Relaxed structures from a DFT study of these cases:
- a layer of atomic F on the Ni-terminated δ-Ni2Si(100) surface; axes b < a < c, 9.6 F atoms/nm²
- subsurface interstitial F under the Ni-terminated δ-Ni2Si(100) surface; axes b < a < c
- inward diffusion of F at the Ni-terminated δ-Ni2Si(100) surface; axes b < a < c
- outward diffusion of F at the Ni-terminated δ-Ni2Si(100) surface; axes b < a < c
- the transition state for diffusion of F into the Ni-terminated δ-Ni2Si(100) surface; axes b < a < c

They can include metastable forms, forms that only their symmetry keeps from distorting, and reference structures, such as a clean host or a free molecule. Many lattices were held, and may come from another functional. Learned potentials proposed many of the starting structures, and made any amorphous part.

A slab (5 F, 40 Ni and 20 Si atoms), relaxed in rev-vdW-DF2 with the first 24 atoms held:
65
Lattice="7.9554 0 0 -3.4654 6.5672 0 0 0 25.6" pbc="T T F"
Ni 0.833 1.489 5.5
Ni -0.9 4.773 5.5
Ni 3.056 2.662 6.145
Ni 1.323 5.945 6.145
Si 6.811 0.446 6.372
Si 5.078 3.729 6.372
Si 2.833 0.446 6.732
Si 1.101 3.729 6.732
Ni -0.922 2.662 6.958
Ni -2.655 5.945 6.958
Ni 4.811 1.489 7.603
Ni 3.078 4.773 7.603
Ni 1.412 1.794 8.006
Ni -0.321 5.078 8.006
Ni 7.145 0.622 8.652
Ni 5.412 3.905 8.652
Si 3.39 2.838 8.878
Si 1.657 6.122 8.878
Si -0.588 2.838 9.238
Si -2.321 6.122 9.238
Ni 3.167 0.622 9.464
Ni 1.434 3.905 9.464
Ni 5.39 1.794 10.109
Ni 3.657 5.078 10.109
Ni 0.833 1.489 10.533
Ni -0.903 4.771 10.53
Ni 1.321 5.945 11.124
Ni 3.058 2.663 11.154
Si 6.816 0.449 11.388
Si 5.082 3.731 11.39
Si 2.835 0.442 11.755
Si 1.098 3.733 11.755
Ni -0.915 2.67 11.998
Ni -2.644 5.947 11.997
Ni 4.822 1.458 12.581
Ni 3.057 4.801 12.581
Ni 1.385 1.781 13.032
Ni -0.332 5.073 13.043
Ni 7.146 0.624 13.651
Ni 5.418 3.91 13.658
Si 3.394 2.842 13.826
Si 1.671 6.13 13.98
Si -0.649 2.823 14.304
Si -2.369 6.082 14.304
Ni 3.124 0.594 14.443
Ni 1.386 3.888 14.443
Ni 5.266 1.75 15.028
Ni 3.548 5.004 15.027
Ni 0.885 1.519 15.599
Ni -0.715 4.873 15.661
Ni 3.013 2.642 16.009
Ni 1.429 6.004 16.239
Ni -1.076 2.616 16.596
Ni -2.783 5.848 16.596
Si 2.708 0.427 16.803
Si 1.012 3.64 16.804
Si 6.831 0.461 17.343
Ni 4.795 1.667 17.385
Ni 3.212 4.663 17.384
Si -2.118 4.133 17.848
F 2.945 0.669 18.444
F 1.345 3.701 18.445
F 4.474 3.413 18.684
F 6.941 0.516 18.994
F -1.324 4.554 19.188

A slab (5 F, 40 Ni and 20 Si atoms), relaxed in rev-vdW-DF2 with the first 24 atoms held:
65
Lattice="7.9554 0 0 -3.4654 6.5672 0 0 0 25.6" pbc="T T F"
Ni 0.833 1.489 5.5
Ni -0.9 4.773 5.5
Ni 3.056 2.662 6.145
Ni 1.323 5.945 6.145
Si 6.811 0.446 6.372
Si 5.078 3.729 6.372
Si 2.833 0.446 6.732
Si 1.101 3.729 6.732
Ni -0.922 2.662 6.958
Ni -2.655 5.945 6.958
Ni 4.811 1.489 7.603
Ni 3.078 4.773 7.603
Ni 1.412 1.794 8.006
Ni -0.321 5.078 8.006
Ni 7.145 0.622 8.652
Ni 5.412 3.905 8.652
Si 3.39 2.838 8.878
Si 1.657 6.122 8.878
Si -0.588 2.838 9.238
Si -2.321 6.122 9.238
Ni 3.167 0.622 9.464
Ni 1.434 3.905 9.464
Ni 5.39 1.794 10.109
Ni 3.657 5.078 10.109
Ni 0.829 1.484 10.526
Ni -0.897 4.775 10.53
Ni 3.054 2.669 11.142
Ni 1.325 5.942 11.136
Si 6.813 0.448 11.404
Si 5.084 3.731 11.367
Si 2.841 0.444 11.76
Si 1.103 3.742 11.763
Ni -0.909 2.671 11.993
Ni -2.642 5.949 12
Ni 4.807 1.477 12.574
Ni 3.072 4.783 12.596
Ni 1.404 1.801 12.996
Ni -0.359 5.054 13.043
Ni 5.385 3.886 13.615
Ni 7.157 0.636 13.666
Si 3.353 2.84 13.914
Si 1.68 6.128 13.935
Si -0.65 2.85 14.307
Si -2.383 6.051 14.317
Ni 3.131 0.573 14.427
Ni 1.36 3.922 14.506
Ni 5.262 1.773 15
Ni 3.548 4.976 15.053
Ni 0.97 1.543 15.426
Ni -0.836 4.858 15.641
Ni 2.933 2.585 16.148
Ni 1.424 6.022 16.16
Ni -0.892 2.481 16.566
Ni -2.797 6.047 16.594
Si 2.864 0.374 16.885
Ni 4.836 1.842 17.292
Si 6.661 0.373 17.422
Ni 3.434 4.528 17.387
Si 1.108 2.905 17.508
Si 5.677 4.011 17.507
F 1.292 4.455 18.148
F 2.969 0.199 18.517
F 1.142 2.121 18.924
F 6.598 0.265 19.063
F -1.851 4.277 19.059

A slab (5 F, 40 Ni and 20 Si atoms), relaxed in rev-vdW-DF2 with the first 24 atoms held:
65
Lattice="7.9554 0 0 -3.4654 6.5672 0 0 0 25.6" pbc="T T F"
Ni 0.833 1.489 5.5
Ni -0.9 4.773 5.5
Ni 3.056 2.662 6.145
Ni 1.323 5.945 6.145
Si 6.811 0.446 6.372
Si 5.078 3.729 6.372
Si 2.833 0.446 6.732
Si 1.101 3.729 6.732
Ni -0.922 2.662 6.958
Ni -2.655 5.945 6.958
Ni 4.811 1.489 7.603
Ni 3.078 4.773 7.603
Ni 1.412 1.794 8.006
Ni -0.321 5.078 8.006
Ni 7.145 0.622 8.652
Ni 5.412 3.905 8.652
Si 3.39 2.838 8.878
Si 1.657 6.122 8.878
Si -0.588 2.838 9.238
Si -2.321 6.122 9.238
Ni 3.167 0.622 9.464
Ni 1.434 3.905 9.464
Ni 5.39 1.794 10.109
Ni 3.657 5.078 10.109
Ni 0.827 1.481 10.528
Ni -0.904 4.774 10.538
Ni 3.054 2.664 11.141
Ni 1.315 5.946 11.137
Si 6.812 0.444 11.402
Si 5.078 3.728 11.372
Si 1.087 3.742 11.739
Si 2.838 0.441 11.773
Ni -0.917 2.667 12.004
Ni -2.641 5.944 12.008
Ni 4.814 1.474 12.582
Ni 3.052 4.775 12.582
Ni 1.403 1.829 12.986
Ni -0.354 5.039 13.076
Ni 5.381 3.881 13.62
Ni 7.17 0.607 13.658
Si 3.345 2.84 13.902
Si 1.679 6.115 13.944
Si -0.664 2.824 14.318
Si -2.345 6.028 14.327
Ni 3.149 0.581 14.421
Ni 1.324 3.917 14.606
Ni 5.28 1.752 15.016
Ni 3.544 4.98 15.016
Ni 0.993 1.511 15.38
Ni -0.771 4.809 15.818
Ni 2.897 2.645 16.109
Ni 1.331 6.027 16.201
Ni -0.943 2.384 16.55
Ni -2.835 6.056 16.571
Si 2.738 0.451 16.939
Si 1.127 3.815 17.191
Ni 4.735 1.77 17.276
Ni 3.374 4.596 17.348
Si 6.588 0.314 17.437
Si 5.565 3.97 17.437
F 0.377 2.642 18.153
F 2.624 0.414 18.582
F 1.634 4.543 18.655
F -1.906 4.156 18.987
F 6.602 0.483 19.069

A slab (5 F, 40 Ni and 20 Si atoms), relaxed in rev-vdW-DF2 with the first 24 atoms held:
65
Lattice="7.9554 0 0 -3.4654 6.5672 0 0 0 25.6" pbc="T T F"
Ni 0.833 1.489 5.5
Ni -0.9 4.773 5.5
Ni 3.056 2.662 6.145
Ni 1.323 5.945 6.145
Si 6.811 0.446 6.372
Si 5.078 3.729 6.372
Si 2.833 0.446 6.732
Si 1.101 3.729 6.732
Ni -0.922 2.662 6.958
Ni -2.655 5.945 6.958
Ni 4.811 1.489 7.603
Ni 3.078 4.773 7.603
Ni 1.412 1.794 8.006
Ni -0.321 5.078 8.006
Ni 7.145 0.622 8.652
Ni 5.412 3.905 8.652
Si 3.39 2.838 8.878
Si 1.657 6.122 8.878
Si -0.588 2.838 9.238
Si -2.321 6.122 9.238
Ni 3.167 0.622 9.464
Ni 1.434 3.905 9.464
Ni 5.39 1.794 10.109
Ni 3.657 5.078 10.109
Ni 0.827 1.486 10.538
Ni -0.91 4.766 10.53
Ni 3.048 2.662 11.142
Ni 1.319 5.939 11.136
Si 6.812 0.446 11.389
Si 5.078 3.729 11.404
Si 2.824 0.446 11.753
Si 1.098 3.723 11.761
Ni -0.917 2.665 12.008
Ni -2.649 5.946 12.009
Ni 4.8 1.484 12.559
Ni 3.079 4.777 12.58
Ni -0.345 5.072 13.014
Ni 1.365 1.764 13.053
Ni 7.129 0.612 13.648
Ni 5.426 3.902 13.681
Si 3.41 2.845 13.889
Si 1.634 6.117 13.907
Si -0.628 2.805 14.318
Si -2.385 6.077 14.33
Ni 3.103 0.612 14.435
Ni 1.411 3.872 14.396
Ni 5.258 1.717 14.987
Ni 3.529 5.015 15.047
Ni -0.63 4.912 15.533
Ni 0.77 1.395 15.747
Ni 2.947 2.616 16.077
Ni 1.463 5.99 16.158
Ni -1.195 2.773 16.558
Ni -2.692 5.525 16.625
Si 2.72 0.362 16.845
Si 0.939 3.625 16.755
Si 6.978 0.513 17.185
Ni 4.827 1.598 17.293
Ni 3.093 4.737 17.438
Si 5.369 3.745 18.149
F 1.21 3.847 18.39
F 2.817 0.434 18.499
F 7.285 0.591 18.809
F 3.968 3.876 19.104
F -1.533 4.029 19.343

A slab (5 F, 40 Ni and 20 Si atoms), relaxed in rev-vdW-DF2 with the first 24 atoms held:
65
Lattice="7.9554 0 0 -3.4654 6.5672 0 0 0 25.6" pbc="T T F"
Ni 0.833 1.489 5.5
Ni -0.9 4.773 5.5
Ni 3.056 2.662 6.145
Ni 1.323 5.945 6.145
Si 6.811 0.446 6.372
Si 5.078 3.729 6.372
Si 2.833 0.446 6.732
Si 1.101 3.729 6.732
Ni -0.922 2.662 6.958
Ni -2.655 5.945 6.958
Ni 4.811 1.489 7.603
Ni 3.078 4.773 7.603
Ni 1.412 1.794 8.006
Ni -0.321 5.078 8.006
Ni 7.145 0.622 8.652
Ni 5.412 3.905 8.652
Si 3.39 2.838 8.878
Si 1.657 6.122 8.878
Si -0.588 2.838 9.238
Si -2.321 6.122 9.238
Ni 3.167 0.622 9.464
Ni 1.434 3.905 9.464
Ni 5.39 1.794 10.109
Ni 3.657 5.078 10.109
Ni 0.816 1.479 10.533
Ni -0.914 4.767 10.542
Ni 3.044 2.655 11.136
Ni 1.309 5.939 11.138
Si 6.804 0.442 11.408
Si 5.073 3.728 11.392
Si 2.824 0.434 11.762
Si 1.084 3.727 11.753
Ni -0.923 2.662 12.016
Ni -2.656 5.948 12.02
Ni 4.802 1.486 12.563
Ni 3.061 4.769 12.565
Ni 1.38 1.783 13.012
Ni -0.376 5.039 13.054
Ni 5.386 3.898 13.648
Ni 7.145 0.625 13.682
Si 3.356 2.822 13.897
Si 1.666 6.126 13.897
Si -0.656 2.807 14.34
Si -2.387 6.087 14.346
Ni 3.128 0.57 14.398
Ni 1.37 3.896 14.426
Ni 5.246 1.739 15.006
Ni 3.52 4.997 15.003
Ni 1.109 1.619 15.516
Ni -0.987 4.726 15.746
Ni 3.141 2.718 16.149
Ni 1.202 5.89 16.094
Ni -0.952 2.273 16.602
Ni -2.994 6.112 16.581
Si 0.948 3.636 16.837
Si 2.687 0.386 16.864
Si 5.265 3.824 17.228
Ni 4.806 1.486 17.281
Ni 3.067 4.84 17.314
Si 6.796 0.428 18.136
F 2.533 0.298 18.494
F 1.145 3.747 18.483
F 5.574 3.979 18.837
F 5.39 0.548 19.085
F -0.112 0.764 19.321

A slab (5 F, 40 Ni and 20 Si atoms), relaxed in rev-vdW-DF2 with the first 24 atoms held:
65
Lattice="7.9554 0 0 -3.4654 6.5672 0 0 0 25.6" pbc="T T F"
Ni 0.833 1.489 5.5
Ni -0.9 4.773 5.5
Ni 3.056 2.662 6.145
Ni 1.323 5.945 6.145
Si 6.811 0.446 6.372
Si 5.078 3.729 6.372
Si 2.833 0.446 6.732
Si 1.101 3.729 6.732
Ni -0.922 2.662 6.958
Ni -2.655 5.945 6.958
Ni 4.811 1.489 7.603
Ni 3.078 4.773 7.603
Ni 1.412 1.794 8.006
Ni -0.321 5.078 8.006
Ni 7.145 0.622 8.652
Ni 5.412 3.905 8.652
Si 3.39 2.838 8.878
Si 1.657 6.122 8.878
Si -0.588 2.838 9.238
Si -2.321 6.122 9.238
Ni 3.167 0.622 9.464
Ni 1.434 3.905 9.464
Ni 5.39 1.794 10.109
Ni 3.657 5.078 10.109
Ni 0.832 1.489 10.533
Ni -0.903 4.771 10.53
Ni 1.32 5.945 11.124
Ni 3.057 2.663 11.155
Si 6.816 0.449 11.389
Si 5.082 3.731 11.389
Si 2.834 0.442 11.755
Si 1.097 3.734 11.755
Ni -0.916 2.67 11.998
Ni -2.645 5.947 11.998
Ni 4.821 1.457 12.581
Ni 3.057 4.801 12.581
Ni 1.382 1.78 13.03
Ni -0.335 5.072 13.043
Ni 7.144 0.623 13.652
Ni 5.414 3.908 13.658
Si 3.391 2.84 13.823
Si 1.669 6.13 13.98
Si -0.653 2.823 14.305
Si -2.372 6.08 14.305
Ni 3.122 0.593 14.441
Ni 1.383 3.888 14.441
Ni 5.263 1.749 15.028
Ni 3.545 5.003 15.028
Ni 0.885 1.519 15.596
Ni -0.722 4.87 15.663
Ni 3.012 2.642 16.007
Ni 1.425 6.003 16.238
Ni -1.078 2.611 16.597
Ni -2.789 5.851 16.597
Si 2.704 0.426 16.8
Si 1.008 3.638 16.8
Si 6.823 0.457 17.347
Ni 4.79 1.665 17.387
Ni 3.209 4.662 17.387
Si -2.117 4.134 17.843
F 2.945 0.672 18.441
F 1.35 3.703 18.44
F 4.476 3.414 18.681
F 6.929 0.51 18.999
F -1.322 4.555 19.183

A slab (5 F, 40 Ni and 20 Si atoms), relaxed in rev-vdW-DF2 with the first 24 atoms held:
65
Lattice="7.9554 0 0 -3.4654 6.5672 0 0 0 25.6" pbc="T T F"
Ni 0.833 1.489 5.5
Ni -0.9 4.773 5.5
Ni 3.056 2.662 6.145
Ni 1.323 5.945 6.145
Si 6.811 0.446 6.372
Si 5.078 3.729 6.372
Si 2.833 0.446 6.732
Si 1.101 3.729 6.732
Ni -0.922 2.662 6.958
Ni -2.655 5.945 6.958
Ni 4.811 1.489 7.603
Ni 3.078 4.773 7.603
Ni 1.412 1.794 8.006
Ni -0.321 5.078 8.006
Ni 7.145 0.622 8.652
Ni 5.412 3.905 8.652
Si 3.39 2.838 8.878
Si 1.657 6.122 8.878
Si -0.588 2.838 9.238
Si -2.321 6.122 9.238
Ni 3.167 0.622 9.464
Ni 1.434 3.905 9.464
Ni 5.39 1.794 10.109
Ni 3.657 5.078 10.109
Ni 0.873 1.51 10.506
Ni -0.836 4.806 10.52
Ni 1.353 5.96 11.136
Ni 3.095 2.681 11.191
Si 5.134 3.758 11.233
Si 6.857 0.469 11.339
Si 2.885 0.455 11.781
Si 1.139 3.764 11.781
Ni -0.873 2.692 11.942
Ni -2.602 5.967 11.942
Ni 4.879 1.449 12.63
Ni 3.085 4.848 12.629
Ni 1.389 1.78 12.978
Ni -0.346 5.062 13.106
Ni 5.439 3.917 13.409
Ni 7.188 0.642 13.549
Si 3.343 2.811 13.795
Si 1.627 6.104 13.921
Si -0.665 2.834 14.318
Si -2.365 6.057 14.318
Ni 3.13 0.636 14.44
Ni 1.427 3.863 14.441
Ni 5.136 2.261 15.112
Ni 3.899 4.603 15.11
Ni 0.947 1.546 15.439
F 2.465 6.546 15.45
Ni -1.512 4.446 15.864
Ni 0.563 5.542 16.12
Ni 2.898 2.576 16.219
Ni -1.011 2.044 16.681
Ni -3.211 6.213 16.68
Si 2.416 0.328 17.012
Si 0.77 3.446 17.011
Ni 4.656 1.142 17.189
Si 4.771 3.565 17.209
Ni 2.707 4.834 17.187
Si 6.565 0.31 18.166
F 2.268 0.369 18.649
F 0.718 3.305 18.648
F 5.131 3.751 18.796
F 6.865 0.459 19.739

A slab (5 F, 40 Ni and 20 Si atoms), relaxed in rev-vdW-DF2 with the first 24 atoms held:
65
Lattice="7.9554 0 0 -3.4654 6.5672 0 0 0 25.6" pbc="T T F"
Ni 0.833 1.489 5.5
Ni -0.9 4.773 5.5
Ni 3.056 2.662 6.145
Ni 1.323 5.945 6.145
Si 6.811 0.446 6.372
Si 5.078 3.729 6.372
Si 2.833 0.446 6.732
Si 1.101 3.729 6.732
Ni -0.922 2.662 6.958
Ni -2.655 5.945 6.958
Ni 4.811 1.489 7.603
Ni 3.078 4.773 7.603
Ni 1.412 1.794 8.006
Ni -0.321 5.078 8.006
Ni 7.145 0.622 8.652
Ni 5.412 3.905 8.652
Si 3.39 2.838 8.878
Si 1.657 6.122 8.878
Si -0.588 2.838 9.238
Si -2.321 6.122 9.238
Ni 3.167 0.622 9.464
Ni 1.434 3.905 9.464
Ni 5.39 1.794 10.109
Ni 3.657 5.078 10.109
Ni 0.823 1.498 10.523
Ni -0.848 4.79 10.534
Ni 1.336 5.945 11.115
Ni 3.08 2.66 11.181
Si 5.119 3.757 11.211
Si 6.818 0.462 11.45
Si 2.877 0.426 11.777
Si 1.113 3.739 11.765
Ni -0.919 2.681 12.024
Ni -2.622 5.976 11.959
Ni 4.859 1.399 12.635
Ni 3.026 4.869 12.593
Ni 1.383 1.757 12.984
Ni -0.335 5.032 13.147
Ni 5.295 3.952 13.37
Ni 7.187 0.623 13.739
Si 3.341 2.833 13.746
Si 1.719 6.098 14.129
Si -0.522 2.82 14.291
Si -2.281 6.037 14.33
Ni 3.192 0.635 14.4
Ni 1.462 3.874 14.457
Ni 3.696 4.989 15.048
F 5.812 3.02 15.114
Ni 1.082 1.595 15.47
Ni 5.268 1.127 15.813
Ni -0.515 4.867 15.888
Ni 3.207 2.613 16.056
Ni 1.733 5.449 16.445
Ni -2.515 6.113 16.654
Si 3.211 0.417 16.811
Ni -0.72 2.4 16.825
Si 1.32 3.339 17.145
Si 6.806 0.199 17.425
Ni 3.798 4.453 17.387
Si -1.88 4.21 17.754
Ni 4.924 2.278 17.921
F 3.42 0.743 18.458
F 1.471 3.176 18.771
F 6.44 0.436 19.028
F -1.294 4.599 19.224

A slab (5 F, 40 Ni and 20 Si atoms), relaxed in rev-vdW-DF2 with the first 24 atoms held:
65
Lattice="7.9554 0 0 -3.4654 6.5672 0 0 0 25.6" pbc="T T F"
Ni 0.833 1.489 5.5
Ni -0.9 4.773 5.5
Ni 3.056 2.662 6.145
Ni 1.323 5.945 6.145
Si 6.811 0.446 6.372
Si 5.078 3.729 6.372
Si 2.833 0.446 6.732
Si 1.101 3.729 6.732
Ni -0.922 2.662 6.958
Ni -2.655 5.945 6.958
Ni 4.811 1.489 7.603
Ni 3.078 4.773 7.603
Ni 1.412 1.794 8.006
Ni -0.321 5.078 8.006
Ni 7.145 0.622 8.652
Ni 5.412 3.905 8.652
Si 3.39 2.838 8.878
Si 1.657 6.122 8.878
Si -0.588 2.838 9.238
Si -2.321 6.122 9.238
Ni 3.167 0.622 9.464
Ni 1.434 3.905 9.464
Ni 5.39 1.794 10.109
Ni 3.657 5.078 10.109
Ni 0.827 1.486 10.518
Ni -0.884 4.781 10.537
Ni 1.328 5.948 11.14
Ni 3.053 2.661 11.155
Si 5.094 3.738 11.323
Si 6.822 0.452 11.391
Si 2.845 0.429 11.76
Si 1.094 3.748 11.76
Ni -0.91 2.675 12.003
Ni -2.637 5.948 12.003
Ni 4.821 1.46 12.593
Ni 3.06 4.798 12.593
Ni 1.364 1.768 12.972
Ni -0.366 5.055 13.102
Ni 5.349 3.873 13.533
Ni 7.189 0.646 13.636
Si 3.266 2.773 13.75
Si 1.678 6.134 13.997
Si -0.638 2.855 14.342
Si -2.336 6.073 14.344
Ni 3.16 0.584 14.488
Ni 1.398 3.922 14.487
Ni 5.395 1.601 15.05
Ni 3.498 5.193 15.051
Ni 1.002 1.58 15.428
F 4.798 3.583 15.571
Ni -0.695 4.883 15.837
Ni 2.953 2.609 16.096
Ni 1.444 6.012 16.344
Ni -0.818 2.478 16.664
Ni -2.75 6.138 16.664
Si 2.894 0.484 17.022
Si 1.165 3.761 17.022
Ni 4.878 1.812 17.378
Ni 3.381 4.649 17.379
Si 6.672 0.375 17.631
Si 5.702 4.06 17.675
F 2.636 0.467 18.646
F 1.01 3.558 18.646
F -1.762 4.32 19.2
F 6.747 0.416 19.268

A slab (5 F, 40 Ni and 20 Si atoms), relaxed in rev-vdW-DF2 with the first 24 atoms held:
65
Lattice="7.9554 0 0 -3.4654 6.5672 0 0 0 25.6" pbc="T T F"
Ni 0.833 1.489 5.5
Ni -0.9 4.773 5.5
Ni 3.056 2.662 6.145
Ni 1.323 5.945 6.145
Si 6.811 0.446 6.372
Si 5.078 3.729 6.372
Si 2.833 0.446 6.732
Si 1.101 3.729 6.732
Ni -0.922 2.662 6.958
Ni -2.655 5.945 6.958
Ni 4.811 1.489 7.603
Ni 3.078 4.773 7.603
Ni 1.412 1.794 8.006
Ni -0.321 5.078 8.006
Ni 7.145 0.622 8.652
Ni 5.412 3.905 8.652
Si 3.39 2.838 8.878
Si 1.657 6.122 8.878
Si -0.588 2.838 9.238
Si -2.321 6.122 9.238
Ni 3.167 0.622 9.464
Ni 1.434 3.905 9.464
Ni 5.39 1.794 10.109
Ni 3.657 5.078 10.109
Ni 0.807 1.478 10.519
Ni -0.883 4.777 10.528
Ni 1.322 5.944 11.121
Ni 3.049 2.654 11.159
Si 5.087 3.739 11.317
Si 6.811 0.455 11.461
Si 2.84 0.428 11.755
Si 1.095 3.737 11.766
Ni -0.936 2.674 12.005
Ni -2.642 5.949 11.999
Ni 4.83 1.418 12.624
Ni 3.049 4.86 12.591
Ni 1.3 1.733 12.965
Ni -0.348 5.054 13.077
Ni 5.367 3.904 13.521
Si 3.278 2.805 13.648
Ni 7.089 0.673 13.772
Si 1.644 6.084 14.076
Si -0.587 2.865 14.306
Si -2.378 6.052 14.335
Ni 3.119 0.629 14.353
Ni 1.438 3.857 14.385
Ni 3.563 5.063 15.061
Ni 1.03 1.572 15.448
F 5.035 3.118 15.405
Ni 5.176 1.118 15.736
Ni -0.747 4.816 15.734
Ni 3.08 2.622 16.044
Ni 1.491 5.45 16.389
Ni -0.909 2.422 16.613
Ni -2.685 6.115 16.659
Si 3.054 0.391 16.755
Si 1.166 3.329 17.074
Si 6.615 0.189 17.33
Ni 3.576 4.476 17.427
Si -2.081 4.165 17.685
Ni 4.766 2.216 17.951
F 3.248 0.713 18.41
F 1.188 3.059 18.69
F 6.188 0.622 18.901
F -1.387 4.546 19.112

A slab (5 F, 40 Ni and 20 Si atoms), relaxed in rev-vdW-DF2 with the first 24 atoms held:
65
Lattice="7.9554 0 0 -3.4654 6.5672 0 0 0 25.6" pbc="T T F"
Ni 0.833 1.489 5.5
Ni -0.9 4.773 5.5
Ni 3.056 2.662 6.145
Ni 1.323 5.945 6.145
Si 6.811 0.446 6.372
Si 5.078 3.729 6.372
Si 2.833 0.446 6.732
Si 1.101 3.729 6.732
Ni -0.922 2.662 6.958
Ni -2.655 5.945 6.958
Ni 4.811 1.489 7.603
Ni 3.078 4.773 7.603
Ni 1.412 1.794 8.006
Ni -0.321 5.078 8.006
Ni 7.145 0.622 8.652
Ni 5.412 3.905 8.652
Si 3.39 2.838 8.878
Si 1.657 6.122 8.878
Si -0.588 2.838 9.238
Si -2.321 6.122 9.238
Ni 3.167 0.622 9.464
Ni 1.434 3.905 9.464
Ni 5.39 1.794 10.109
Ni 3.657 5.078 10.109
Ni 0.824 1.471 10.515
Ni -0.915 4.765 10.483
Ni 3.073 2.691 11.141
Ni 1.334 5.954 11.109
Si 5.092 3.728 11.427
Si 6.798 0.457 11.488
Si 2.85 0.478 11.737
Si 1.126 3.752 11.794
Ni -0.905 2.682 11.994
Ni -2.664 5.948 12.018
Ni 4.855 1.484 12.608
Ni 3.046 4.836 12.642
Ni 1.362 1.809 12.942
Ni -0.387 5.077 12.86
Ni 5.314 3.811 13.673
Ni 7.13 0.74 13.783
Ni 3.133 0.537 14.121
Si 3.354 2.803 14.109
Si 1.736 6.136 14.224
Si -2.403 6.077 14.304
Ni 1.515 3.887 14.446
F -0.528 4.244 14.798
Ni 5.056 1.679 15.231
Si -0.818 2.544 15.154
Ni 3.68 5.06 15.174
Ni 1.229 1.529 15.355
Ni 3.189 0.475 16.536
Ni 3.083 2.945 16.507
Ni 1.684 5.6 16.602
Ni 7.059 0.865 16.731
Ni -2.419 5.896 16.662
Ni 0.557 3.294 16.888
Ni 5.757 3.428 16.867
Si 3.715 4.908 17.528
Si 4.967 1.33 17.588
Si 1.399 1.363 17.68
Si -0.535 5.076 17.698
F 3.593 4.871 19.144
F 4.868 1.412 19.2
F 1.472 1.412 19.291
F -0.496 5.203 19.312

A slab (5 F, 40 Ni and 20 Si atoms), relaxed in rev-vdW-DF2 with the first 24 atoms held:
65
Lattice="7.9554 0 0 -3.4654 6.5672 0 0 0 25.6" pbc="T T F"
Ni 0.833 1.489 5.5
Ni -0.9 4.773 5.5
Ni 3.056 2.662 6.145
Ni 1.323 5.945 6.145
Si 6.811 0.446 6.372
Si 5.078 3.729 6.372
Si 2.833 0.446 6.732
Si 1.101 3.729 6.732
Ni -0.922 2.662 6.958
Ni -2.655 5.945 6.958
Ni 4.811 1.489 7.603
Ni 3.078 4.773 7.603
Ni 1.412 1.794 8.006
Ni -0.321 5.078 8.006
Ni 7.145 0.622 8.652
Ni 5.412 3.905 8.652
Si 3.39 2.838 8.878
Si 1.657 6.122 8.878
Si -0.588 2.838 9.238
Si -2.321 6.122 9.238
Ni 3.167 0.622 9.464
Ni 1.434 3.905 9.464
Ni 5.39 1.794 10.109
Ni 3.657 5.078 10.109
Ni 0.814 1.492 10.516
Ni -0.914 4.766 10.484
Ni 3.091 2.659 11.14
Ni 1.338 5.952 11.109
Si 5.086 3.741 11.424
Si 6.814 0.43 11.488
Si 1.139 3.726 11.736
Si 2.866 0.454 11.794
Ni -0.924 2.654 12.015
Ni -2.627 5.949 11.995
Ni 4.846 1.429 12.643
Ni 3.1 4.812 12.607
Ni 1.399 1.748 12.943
Ni -0.357 5.024 12.859
Ni 5.283 3.884 13.669
Ni 7.237 0.546 13.781
Si 3.346 2.834 14.113
Ni 1.349 3.93 14.121
Si 1.715 6.183 14.225
Si -0.667 2.801 14.301
Ni 3.201 0.705 14.451
F -1.125 5.385 14.797
Ni 5.394 1.831 15.173
Ni 3.377 4.877 15.231
Si -2.688 6.108 15.155
Ni 1.09 1.801 15.356
Ni 3.308 2.535 16.51
Ni 1.328 4.019 16.533
Ni 1.244 6.449 16.603
Ni 7.302 0.423 16.733
Ni -0.829 2.898 16.66
Ni 2.167 0.255 16.894
Ni 5.217 4.479 16.875
Si 5.285 1.947 17.527
Si 3.038 5.001 17.591
Si 1.053 2.044 17.681
Si -0.44 4.915 17.7
F 5.191 1.865 19.144
F 3.039 4.871 19.203
F 1.129 2.084 19.291
F -0.313 4.879 19.313

A slab (5 F, 40 Ni and 20 Si atoms), relaxed in rev-vdW-DF2 with the first 24 atoms held:
65
Lattice="7.9554 0 0 -3.4654 6.5672 0 0 0 25.6" pbc="T T F"
Ni 0.833 1.489 5.5
Ni -0.9 4.773 5.5
Ni 3.056 2.662 6.145
Ni 1.323 5.945 6.145
Si 6.811 0.446 6.372
Si 5.078 3.729 6.372
Si 2.833 0.446 6.732
Si 1.101 3.729 6.732
Ni -0.922 2.662 6.958
Ni -2.655 5.945 6.958
Ni 4.811 1.489 7.603
Ni 3.078 4.773 7.603
Ni 1.412 1.794 8.006
Ni -0.321 5.078 8.006
Ni 7.145 0.622 8.652
Ni 5.412 3.905 8.652
Si 3.39 2.838 8.878
Si 1.657 6.122 8.878
Si -0.588 2.838 9.238
Si -2.321 6.122 9.238
Ni 3.167 0.622 9.464
Ni 1.434 3.905 9.464
Ni 5.39 1.794 10.109
Ni 3.657 5.078 10.109
Ni -0.915 4.765 10.525
Ni 0.815 1.477 10.558
Ni 3.034 2.657 11.106
Ni 1.324 5.949 11.114
Si 5.068 3.726 11.349
Si 6.747 0.413 11.542
Si 2.85 0.461 11.746
Si 1.142 3.742 11.774
Ni -0.868 2.634 12.024
Ni -2.649 6.001 12.03
Ni 4.774 1.628 12.591
Ni 3.131 4.698 12.621
Ni -0.375 5.007 12.929
Ni 1.602 1.874 13.236
Ni 5.485 3.955 13.496
Ni 7.218 0.681 13.789
F 1.135 6.207 13.966
Si 3.482 2.882 14.182
Si -0.386 2.858 14.323
Si -2.232 6.273 14.325
Ni 5.511 2.188 15.114
Ni 1.534 3.843 15.108
Ni 3.964 4.983 15.065
Ni 3.065 0.765 15.209
Ni -0.98 4.742 15.324
Si 2.209 6.42 15.349
Ni 1.116 1.702 16.305
Ni 3.363 2.859 16.566
Ni -2.331 5.928 16.84
Ni -0.791 3.013 16.889
Ni 0.557 5.569 16.892
Ni 5.222 1.154 17.204
Ni 3.027 5.346 17.213
Si 2.89 0.834 17.636
Si 1.429 3.617 17.639
Si 5.103 3.798 17.571
Si 7.459 0.824 17.783
F 2.696 0.907 19.241
F 1.399 3.415 19.247
F 5.11 3.803 19.204
F -0.268 0.943 19.383
